Calculated properties

complex of one oxygen vacancy and one added chlorine atom near the boundary between an amorphous Al2O3 film and bixbyite-phase In2O3(001), z = 1.2 Å into amorphous Al2O3, with z = 0 at interface 1 by r2SCAN (remark: one site in one model; shallow levels aren't counted) => stable defect charge q over the entire band gap of bixbyite-type In2O3 1 e